Computed values

Calculations on Pb5S4Se (C2/m) (+1.5% biaxial strain in the (001) plane) with r²SCAN yield an atomic volume of 27.7 Å³/atom. With non-SCC DFTB+LJ (tight binding), we obtain for h-BN (P63/mmc) (+2.4% biaxial strain in the (0001) plane, other dimensions held) (remark: doubtful) a directional harmonic mean hole mass ⟨1/mh*⟩⁻¹ of 1.049 m_0.